DFT results

At the optB86b-vdW level, SrCaPbSnO6 (space group Pc) (remark: doubtful: it includes the strain energy of another functional's geometry) shows an energy of mixing from Sr2PbSnO6 and Ca2PbSnO6 in the P21/c structure of 6.693 meV/atom.